Calculated properties

Crystal  Case  Theory  Remark  Core-level C 1s binding-energy shift (relative to C bonded to O and 2 C in gaseous Hhfac, a mean over 2 such atoms) [eV]  Final-state (screening) part of the C 1s shift (relative to C bonded to O and 2 C in gaseous Hhfac, a mean over 2 such atoms) [eV]
OH-terminated α-cristobalite SiO2(101) bearing 4.9 single Si–OH groups per square nanometer  C atom (in a molecule with no bond to the surface; bonded to O and 2 C; one of 2 alike) of intact adsorbed hexafluoroacetylacetone (enol), 0.61 nm⁻² coverage  r2SCAN ΔSCF on r2SCAN+rVV10 geometries  not checked against measurements; less sure, as electrons probably drifted into a level that the hole pulls down  -0.18  -0.84